First-principles data

Compound  Symmetry  Functional  Remark  Mixing energy relative to W and Au in the Im-3m structure [meV atom⁻¹]
AuW3  Fm-3m  EAM (force field)  doubtful: the cell and its end members may not have kept one structure  472.2
W5Au3  Im-3m  DFT-PBE  doubtful: the cell and its end members may not have kept one structure  629.7
AuW  Pm-3m  EAM (force field)  doubtful: the cell and its end members may not have kept one structure  669.9